{"compound": "Ca4N2ClI", "space_group": "R-3m, rhombohedral", "system": "(11-20) surface plane, t_film = 3.7 Å", "method": "DFT-r2SCAN", "ionization energy [eV]": 3.03}